1. wurtzite AlN in P63mc, interstitial Si, charge +2: r2SCAN + T-matrix (remark: not checked against measurements; the defect's scattering is probably a little low; a charged defect's resonance can depend on the cell's size; rough, as a distortion around the defect is nearly unstable) lowest resonant phonon-scattering frequency (sharp or broad, from the scattering phase shifts) 2.2 THz
2. gaseous ZnCl2(AsH3), name: (arsine)dichlorozinc: G0W0@ωB97X-D3(BJ)//ωB97X-D3(BJ) binding energy of occupied level 1 (counted from the highest, with levels of like energy grouped) 10.6 eV
3. one Sc atom on free-standing monolayer 1H-WSe2 with a vacancy of one W and three of its Se neighbours (cut from the upper face), where it lands from above: r2SCAN+rVV10 Bader charge of Sc 1.54 e, Hirshfeld moment of Sc 0.10 μB, net spin moment 1 μB, shortest Sc-Se distance 2.58 Å, shortest Sc-W distance 2.86 Å
4. zinc-blende silicon carbide, rhodium incorporated on the silicon sublattice, N↑ − N↓ equivalent to 0 μB at q = +1 and 1 μB at q = 0: HSE transition level above valence band (+1/0) 1.68 eV, transition level below conduction band (+1/0) 0.55 eV
5. amorphous phase of In-Ga-Zn-O with 1:4:1 cation stoichiometry, In atom (bonded to 6 O at 2.14 to 2.44 Å), defect-free quenched configuration #3: LAK on r2SCAN geometries (remark: such values missed their lab check, which had only other elements; a learned potential made the glass) quadrupole coupling C_Q of ¹¹⁵In 157 MHz
6. single Sb atom adsorbed on Ru(10-10): GGA-PBEsol distance to the nearest Ru atom (at its lowest site) 2.68 Å, height above the clean surface's outermost atom (at its lowest site) 1.64 Å, Bader charge (at its lowest site) 0.19 e, magnitude of its Hirshfeld spin moment (at its lowest site) 0.00 μB
7. the reaction MoCp(CO)2(NO)* → MoCp(CO)(NO)* + CO* on Mo(110) precovered with 4.6 NH per nm², 1.75 nm² cell: harmonic transition-state theory on rev-vdW-DF2 (remark: this method missed its lab check on clean surfaces' barriers; an adsorbed state may be short-lived; may be too fast, as any rise to the separated fragments isn't counted) log10 of the forward rate constant in s⁻¹ (200 °C) 8.5, log10 of the forward rate constant in s⁻¹ (300 °C) 9.3, log10 of the forward rate constant in s⁻¹ (400 °C) 9.9
8. amorphous In-Ga-Zn oxide (In:Ga:Zn = 10:1:1), In atom (bonded to 6 O; 3.64 Å from the defect) at interstitial H (charge +1; as a hydroxyl; nearest metals Zn at 2.5 Å, In at 2.8 Å, In at 2.9 Å, In at 2.9 Å and In at 3.0 Å): LAK on r2SCAN geometries (remark: such values missed their lab check, which had only other elements; a learned potential made the glass) quadrupole coupling C_Q of ¹¹⁵In -109 MHz
9. TiSi2(001) (Strukturbericht C54, clean surface), surface Ti atom (bonded to 8 Si, and to Cl and W of the adsorbate; level with the adsorbate-free surface's top heavy atom; one of 2 alike) beside reacted WCl6 (split into Cl3W (on Si and Ti) and 3 × Cl (on Ti)), adsorbed at a surface density of 0.64 × 10¹⁴ per cm²: r2SCAN+rVV10 (remark: the thin slab distorts; the surface is metastable, as it has a lower form; other products may be lower) shortest bond length Ti-Si 2.56 Å, longest bond length Ti-Si 2.90 Å, bond length Ti-Cl (to the adsorbate) 2.38 Å, bond length Ti-W (to the adsorbate) 2.96 Å
10. Si-O hydrolysis at SiF2-O in ring SiF2O(SiH2O) (model cluster of strained SiO2), H3PO4-assisted, aqueous, extra explicit waters: 3, etchant: 1 M, mechanism: associative: ωB97M-V/C-PCM//B3LYP-D4 (remark: this method missed its lab check; in ωB97M-V/SMD it lies below a neighboring minimum, so is no barrier from that side) Gibbs energy of the second transition state relative to the separated reactants (Si-O breaks and 2 H transfers, 25 °C) -31.0 kJ/mol
11. amorphous phase of In-Ga-Zn-O with 5:1:3 cation stoichiometry, O atom (neighbours In at 2.09 Å (which has 5 O), In at 2.09 Å (4 O), In at 2.20 Å (6 O), Zn at 2.21 Å (5 O); 2.74 Å from the defect) at an O vacancy with one H 2.3 Å away (charge 0; as H on metal; the missing O was bonded to 3 In and 1 Zn; the metals nearest to the vacant site are In at 1.9 Å, In at 2.0 Å, In at 2.7 Å, Zn at 2.7 Å and In at 3.4 Å): HSE06 on r2SCAN geometries (remark: not checked against measurements; a learned potential made the glass; the structure isn't a minimum in HSE06; this form is never the stable one in HSE06) isotropic ¹⁷O hyperfine coupling -36.6 MHz, principal ¹⁷O hyperfine value (smallest in size) -27.0 MHz, principal ¹⁷O hyperfine value (middle in size) -27.1 MHz, principal ¹⁷O hyperfine value (largest in size) -55.7 MHz
12. gallium phosphide (GaP) in F-43m, no. 216, interstitial Na at the coherent twin boundary on (111), rotation twin, q = +1: HSE06 on r2SCAN geometries (VASP) (remark: not checked against measurements; uncertain by about 0.005 eV from the potential step across the fault) segregation energy (on the lowest site in the fault, negative if bound, from the side of the polar fault on which the guest's energy is lower) -0.542 eV